Simulation summary

PBE predicts that the (110) face of galena (PbS) (t_film = 10.4 Å) (remark: doubtful: it includes the strain energy of another functional's geometry) has a surface energy per unit area of 0.5 J m⁻².